amorphous HfO2 with 6.7 OH per nm², surface Hf atom (bonded to 6 O, and to C of the adsorbate; 3.1 Å below the adsorbate-free surface's top heavy atom; one of 2 alike) beside intact adsorbed CH2, coverage 0.84 per nm²
functional: r2SCAN ΔSCF on r2SCAN+rVV10 geometries
remark: its lab check passed, but had no case like this; one small patch, and a learned potential made the glass; at best metastable, as a reacted form is lower; a bond of the surface opens; less sure for a transition metal in a compound
ΔEB(Hf 4f7/2) relative to the substrate line: 0.18 eV
initial-state component of the Hf 4f7/2 binding energy shift with respect to the substrate line: 0.15 eV
relaxation contribution to the Hf 4f7/2 chemical shift with respect to the substrate peak: 0.03 eV

hydrogen transfer from cyclo[CH2CH2CH2CH2CH2CH]* to the mixed Mo–Si-terminated tetragonal MoSi2(110) surface, giving cyclo[CH2CH2CH2CH2CHCH]* + H*
functional: harmonic transition-state theory on RPBE//rev-vdW-DF2
remark: the barrier may be too low, as DFT didn't follow the whole path
log10 of the rate constant of the forward reaction in s⁻¹ at 200 °C: 5.9
log10 of the rate constant of the forward reaction in s⁻¹ at 300 °C: 7.3
log10 of the rate constant of the forward reaction in s⁻¹ at 400 °C: 8.2
log10 of the reverse rate constant in s⁻¹ at 300 °C, per site at unit coverages: 7.1

aqueous Si-O scission with OH⁻ as the etching species (SiF3-OSiH3 cluster for SiO2), associative attack at 1 molar etchant, with 2 more water molecules included explicitly
functional: ωB97M-V/SMD//B3LYP-D4
remark: this method missed its lab check
overall free-energy barrier ΔG‡ (25 °C, largest climb from the reactants or any earlier minimum): 72.1 kJ/mol
log10(k_Eyring/s⁻¹) per bond at 25 °C with 1 mol/L etchant: 0.2

the gas-phase dissociation YCl3(thf) → YCl2(thf) + Cl, thf: tetrahydrofuran
functional: PBE0-D3(BJ)//ωB97X-D3(BJ)
remark: not checked against measurements
bond cleavage energy at 0 K: 5.60 eV

amorphous In-Ga-Zn oxide (In:Ga:Zn = 1:1:2), O atom (neighbours Ga at 1.86 Å (which has 4 O), In at 2.07 Å (6 O), In at 2.09 Å (5 O)), defect-free, quenched sample 8, 1 eV broadening, energy scale calibrated to ZnO's measured peak
functional: r2SCAN with a full core hole
remark: such values missed their lab check; a learned potential made the glass
E_onset (O K-edge, σ = 0.25 Mb): 531.87 eV
center of mass of the O K-edge XAS spectrum between 528 and 548 eV: 538.60 eV
O K-edge XANES peak energy (peak 1 of 3): 534.0 eV
O K-edge absorption peak energy (2nd of 3 peaks): 538.8 eV
hν at O K-edge XAS peak 3 of 3: 541.7 eV

C (Fd-3m), Mn on C's site, charge 0, spin 1/2, about D2d symmetry, nucleus: C with 4 C at 1.53 to 1.55 Å, 3.92 Å from the atom with the most spin, mean of 8 alike
functional: DFT-HSE06
¹³C hyperfine tensor eigenvalue with the smallest absolute value: -1.59 MHz
¹³C hyperfine tensor eigenvalue with the second-largest absolute value: -1.90 MHz
principal ¹³C hyperfine coupling constant of largest magnitude: -2.23 MHz
core spin-polarisation contribution to the ¹³C Fermi contact term: 0.30 MHz

first transition state in the aqueous cleavage of the Ge-Si bond of Ge(OH)2-Si on an edge of a ten-atom cage cut from silicon and capped with H, as on a (100) face, with Si elsewhere (a cluster model of SiGe) by F⁻, 3 further explicit waters, etchant at 1 mol/L, associative path; at this point: Ge-F forms
functional: B3LYP-D4/C-PCM
length of the Ge–Si bond to the leaving group: 2.399 Å
imag. freq. (abs. value): 66 cm-1
Ge···F distance for the bond being formed: 2.655 Å
angle between the forming bond and the leaving-group bond: 88 degrees

indium gallium zinc oxide, lattice O atom given an initial recoil energy, layered, ordered Ga/Zn sites, lattice constants b < a < c, 2 Ga + 2 Zn neighbours, 182 atoms, T = 0 K, PKA direction [1 -0.3 -0.75], 42° from the nearest bond direction, impact parameter 0.3 Å on the O atom 2.6 Å along the path, single run with E_PKA = 24.8 eV
functional: r2SCAN molecular dynamics
remark: may be off, as a trajectory didn't conserve energy well; may depend on the k-points and the cell's size
ΔE_pot at 2.6 fs (relative to the pristine crystal): 1.51 eV
ΔE_pot at 3.91 fs (relative to the pristine crystal): 3.47 eV
ΔE_pot at 5.93 fs (relative to the pristine crystal): 7.46 eV
ΔE_pot at 8.1 fs (relative to the pristine crystal): 10.53 eV
ΔE_pot at 12.36 fs (relative to the pristine crystal): 10.79 eV
ΔE_pot at 18.45 fs (relative to the pristine crystal): 8.66 eV

non-crystalline In-Ga oxide of metal composition In:Ga = 3:1, In atom (bonded to 4 O; 3.96 Å from the defect) at an O vacancy with one H 3.2 Å away (charge -1; as H on metal; the missing O was bonded to 4 In; the metals nearest to the vacant site are In at 1.8 Å, In at 1.8 Å, In at 2.4 Å, In at 3.8 Å and In at 3.8 Å)
functional: DFT-r2SCAN
remark: such values missed their lab check, which had only other elements; a learned potential made the glass; metals trap two of the electrons, and in HSE06 such forms are almost never as stable as charge +1
¹¹⁵In NQCC (C_Q): 251 MHz
η (EFG): 0.77

polar Pca2₁ Hf0.5Zr0.5O2 with cation-site fractions of 12.5% Al and 6.25% Mo, fully relaxed at zero stress, one Hf13Zr13Al4Mo2O64 special quasirandom structure, uniform switching path that exchanges the polar and spacer layers
functional: DFT-PBEsol
remark: not checked against measurements; another path to the same state is lower
polarisation switching barrier: 22.4 meV per formula unit

β-Si3N4 (0001) with surface densities of 6.0 nm⁻² for OH and 6.0 nm⁻² for NH, Al atom (bonded to 3 C, and to O of the surface) of intact adsorbed AlMe3, surface coverage 0.67 nm⁻²
functional: r2SCAN on r2SCAN+rVV10 geometries
remark: the surface is metastable, as it has a lower form
ground-state QTAIM charge of Al: 2.32 e
Q_Bader of Al (final state, incl. core-hole charge): 2.43 e
screening electrons gained by the adsorbate with the core hole (Bader count, which overstates charge transfer): 0.13

Si(001)/SiO2/HfO2 stack, O atom (bonded to 2 Si at 1.60 to 1.75 Å with an angle of 160°; 3.3 Å from the defect's centre; 0.1 Å into the Si from the Si/SiO2 interface at the channel's upper face) at interstitial H (charge -1; 0.9 Å into the Si from the Si/SiO2 interface at the channel's upper face) in a stack
functional: PBEsol ΔSCF on HSE06 geometries
remark: atoms' shifts narrowly missed their lab check; one small model of the interface; includes this model's interface dipole
O 1s core-electron binding energy (CEBE) minus its mean inside the amorphous SiO2 on the channel's top face without the defect: -2.22 eV
ground-state part of the O 1s core-level binding-energy shift vs. the average line in defect-free a-SiO2 on the channel's upper face: -1.00 eV
ΔEFS(O 1s) relative to the mean line in defect-free amorphous SiO2 on the channel's upper face: -1.22 eV

tungsten hemicarbide (P-31m), zirconium diffusion by exchange with a vacancy, on the W sublattice, in a pair with one W vacancy
functional: RPBE on r2SCAN geometries
remark: not checked against measurements; activation energies built on it missed their lab check
activation energy for migration within the (001) plane: 3.08 eV
upper bound on the migration barrier for three-dimensional diffusion: 3.14 eV
highest saddle-point energy for solute jumps, relative to the most stable solute–vacancy pair: 2.64 eV

unpassivated MgO(100) surface, reaction AlMe3 → AlMe2* + Me* (dissociative adsorption), 1.41 nm² simulation cell
functional: r2SCAN+rVV10
d(Al–O) at the TS (bond formed): 1.84 Å
d(C–Mg) at the TS (bond formed): 2.19 Å
TS bond length of the Al–C bond that is cleaved: 3.10 Å
lower bound on the size of the imaginary frequency along the reaction coordinate at the TS: 145 cm-1

reactant complex of the gas-phase protolysis Hf(N(CH3)2)3Cp + CH3OH → Hf(N(CH3)2)2(CH3O)Cp + HN(CH3)2, in the singlet electronic state
functional: PBE0-D3(BJ)//ωB97X-D3(BJ)
remark: not checked against measurements
relative enthalpy ΔH at 298 K (isolated reactants taken as zero): -30.8 kJ/mol

ScAl (Pm-3m), bound S–vacancy pair, with the vacancy on the Sc site,, S coordinated by 7 Sc and 3 Al, one Al displaced from its site onto the Sc sublattice, vacancy formation energy included, S referenced to S2 gas and removed Sc to elemental Sc
functional: RPBE on rescaled r2SCAN geometries
remark: not checked against measurements
dissolution energy neglecting zero-point vibrations: -0.14 eV
ΔE_sol (with r2SCAN ZPE correction): -0.12 eV

non-crystalline Ga-Zn oxide of metal composition Ga:Zn = 1:2, Ga atom (with a share of the trapped electrons; neighbours O at 1.89, 1.93 and 1.94 Å; nearest metal Zn at 2.47 Å; 1.49 Å from the defect) at an O vacancy (charge 0; the missing O was bonded to 1 Ga and 2 Zn; nearest metals Ga at 1.5 Å, Zn at 1.5 Å, Zn at 2.1 Å, Ga at 3.2 Å and Zn at 3.4 Å)
functional: DFT-r2SCAN
remark: such values missed their lab check; a learned potential made the glass; the sign means little, as η is near 1
quadrupole interaction constant C_Q of the ⁷¹Ga nucleus: 17.5 MHz
η (EFG): 0.88

wurtzite AlN with 8.33% Zn and 8.33% Ti on the cation sublattice, (0001) film, biaxial strain ε = -1%, one Al40Zn4Ti4N48 quasirandom cell, lowest-lying unconstrained +P to −P path found, 48 f.u.
functional: HSE06 on r2SCAN+rVV10 geometries
remark: not checked against measurements
polarisation switching barrier: 83.8 meV per formula unit

Si-N cleavage reaction in silicon nitride wet etching by aqueous OH⁻ (model cluster Si(OH)3-NH2), associative attack at 1 molar etchant, with 2 more water molecules included explicitly
functional: ωB97M-V/SMD//B3LYP-D4
remark: this method missed its lab check; the change with temperature is unreliable; ωB97M-V's Si-N barriers are far below those from measured etch rates
overall free-energy barrier ΔG‡ (80 °C, largest climb from the reactants or any earlier minimum): 49.0 kJ/mol
log10(k_Eyring/s⁻¹) per bond at 80 °C with 1 mol/L etchant: 5.6

hydroxylated wurtzite ZnO(10-10) (OH_t 3.0 nm⁻², OH_br 3.0 nm⁻², H2O 3.0 nm⁻²), Cl atom (in BCl2; bonded to B; accepting an H bond from O; one of 2 alike) of the adsorbed product of the step O-H* + BCl3 → O-BCl2* + HCl, surface coverage 0.75 nm⁻²
functional: r2SCAN ΔSCF on r2SCAN+rVV10 geometries
remark: not checked against measurements; the product may have lower forms
Cl 2p3/2 core-electron binding energy shift (ΔCEBE) relative to Cl bound to B in an isolated BCl3 molecule: -3.18 eV
initial-state contribution to the Cl 2p3/2 core-level shift relative to Cl bonded to B in gas-phase BCl3: -1.73 eV
final-state effect on the Cl 2p3/2 core-electron binding energy shift from Cl bonded to B in gaseous BCl3: -1.45 eV

vapor-phase oxidative addition (OA) step RuCl2(CO)2 + N2H4 → Ru(NH2)2Cl2(CO)2
functional: ωB97X-D3(BJ)
net charge on the Ru atom in reactant 1 by Hirshfeld partitioning: 0.47 e
d(N–N) of the reacting bond in the second reactant: 1.42 Å
Mayer bond order of the reacting N–N bond in the second reactant: 1.08
Hirshfeld stockholder charge on the N atom where the second reactant reacts: -0.23 e

molybdenum hemicarbide (Pbcn), platinum substituting for carbon
functional: PBEsol on r2SCAN geometries
remark: not checked against measurements
solution energy of Pt relative to bulk Pt and diamond: 5.44 eV

non-crystalline In-Ga oxide of metal composition In:Ga = 1:5, Ga atom (bonded to 4 O; 2.74 Å from the defect) at interstitial H (charge -1; as H on metal; nearest metals In at 1.7 Å, Ga at 2.3 Å, Ga at 2.7 Å, Ga at 2.9 Å and Ga at 3.0 Å)
functional: HSE06 on r2SCAN geometries
remark: such values missed their lab check; a learned potential made the glass; usually not the lowest form at this charge; includes a lasting rearrangement of the glass
quadrupole interaction constant C_Q of the ⁷¹Ga nucleus: 12.0 MHz

reactant complex of the gas-phase ligand exchange Co(tmeda)Cl2 + Al(CH3)3 → Co(tmeda)(CH3)Cl + Al(CH3)2Cl, quartet; tmeda: tetramethylethylenediamine
functional: ωB97X-D3(BJ)
interatomic distance R(Co-Cl) for the bond cleaved during the reaction: 2.27 Å
Co-Cl Mayer bond order (bond broken by the reaction): 0.67
interatomic distance R(Al-C) for the bond cleaved during the reaction: 1.99 Å
Al-C Mayer bond order (bond broken by the reaction): 0.97
d(Co–C) for the bond formed by the reaction: 3.44 Å
Mayer bond order of the new Co–C bond made by the reaction: 0.04

aqueous conversion of [Ce(C4H5O6)(H2O)6]²⁺ (square antiprismatic, doublet, ligand bound by 1 alcohol OH and 1 carboxyl O, protonated at alcohol O, carboxyl O and coordinated alcohol O) to [Ce(C4H5O6)(H2O)6]²⁺ (capped square antiprismatic, doublet, ligand bound by 2 alcohol OH and 1 carboxyl O, protonated at carboxyl O and coordinated alcohol O ×2), ligand, in any protonation state: L-tartrate
functional: LC-ωPBE-D3(BJ)/SMD//B3LYP-D4 with no outer waters
remark: not checked against measurements
standard-state Gibbs free energy change (25 °C): 7.7 kJ/mol

zinc-blende GaAs (F-43m), W on Ga's site, neutral, 1 unpaired electron, 1e20 defects/cm³, 300 K, relaxation-time approximation
functional: r2SCAN + T-matrix and Boltzmann transport
remark: this method missed its lab check; leaves out scattering by the defect's spin or reorientation; rough, as the forces aren't linear in the displacement; the force constants are rough; sensitive to a small gap between the defect's levels
50% accumulation frequency of the lattice thermal conductivity: 1.5 THz
cutoff phonon mean free path for 50% accumulation of κ_lat: 140 nm

amorphous multicomponent oxide with In, Ga and Zn cations in a mole ratio of 1:3:6, O atom (bonded to 1 Ga and 3 Zn; 3.62 Å from the defect) at an O vacancy (charge +2; the missing O was bonded to 1 Ga and 3 Zn; nearest metals Zn at 2.3 Å, Zn at 2.5 Å, Zn at 2.6 Å, Ga at 2.8 Å and Zn at 3.2 Å)
functional: LAK on r2SCAN geometries
remark: such values missed their lab check; a learned potential made the glass; includes a lasting rearrangement of the glass
¹⁷O quadrupole coupling constant (C_Q): 1.65 MHz

zircon-type ZrSiO4, fluorine substituting for oxygen neighboring phosphorus substituting for silicon, lowest-energy configuration for each charge state
functional: DD-r2SCAN
remark: the pair may not be bound; not checked against measurements
minimum principal component of the elastic dipole tensor, charge state +2, Fermi level at the valence band maximum (positive for expansion): -0.2 eV
middle eigenvalue of the elastic dipole tensor, charge state +2, EF at the valence band maximum (positive for lattice expansion): 0.1 eV
maximum eigenvalue of the elastic dipole tensor Pij for q = +2 and EF = E_VBM (positive = expansive): 4.9 eV

diffusion of the interstitial O along the coincidence interface of RhAl(110) with O-terminated α-quartz SiO2(0001), 10:6 lattice match, 0° rotation, strains of 0.9% and -1.1% in SiO2
functional: RPBE
remark: the same calculation in r2SCAN missed its lab check; an idealized interface; metastable, as the host can rebuild around the defect; some host atoms leave their sites in the lowest form
E_seg relative to the same defect in bulk RhAl (negative = bound): -2.32 eV

boron nitride (F-43m), vanadium substituting for boron, μ_tot(q = +1) = 1 μB, μ_tot(q = 0) = 2 μB
functional: DFT-r2SCAN
remark: such values missed their lab check
relaxation energy in charge state +1, from the equilibrium geometry of charge state 0: 0.48 eV
Huang-Rhys parameter for charge state +1, from the relaxed geometry of charge state 0: 4.1
effective phonon frequency ħΩ for charge state +1 in the +1/0 configuration coordinate diagram: 104 meV
relaxation energy in charge state 0, from the equilibrium geometry of charge state +1: 0.51 eV
Huang-Rhys parameter for charge state 0, from the relaxed geometry of charge state +1: 4.2
effective phonon frequency ħΩ for charge state 0 in the +1/0 configuration coordinate diagram: 108 meV

reaction Al(N(CH3)2)(iPr-amd)* → Al(N(CH3)2)* + iPr-amd* on Al-terminated NiAl(100), iPr-amd: N,N'-diisopropylacetamidinate
functional: harmonic transition-state theory on r2SCAN+rVV10//rev-vdW-DF2
remark: the same calculation in rev-vdW-DF2 missed its lab check on barriers
log10 of the rate constant of the forward reaction in s⁻¹ at 200 °C: 6.4
log10 of the rate constant of the forward reaction in s⁻¹ at 300 °C: 7.6
log10 of the rate constant of the forward reaction in s⁻¹ at 400 °C: 8.5
log10 of the reverse rate constant in s⁻¹ at 300 °C, per site at unit coverages: 2.1

pristine monoclinic ZrO2(-111), F atom (bonded to B) of intact adsorbed BF3, surface coverage 0.75 nm⁻²
functional: PBEsol ΔSCF on r2SCAN+rVV10 geometries
remark: its lab check passed, but had no case like this
EB(F 1s) (adsorbate-free surface E_vac = 0, calibrated to one experimental line): 691.05 eV